## MgV2Se4 [C2/m, No. 12]
r²SCAN results
energy above the hull (EAH): 11 meV/atom
energy of cohesion: 4.15 eV per atom
crystallographic density Dx: 5.10 g cm⁻³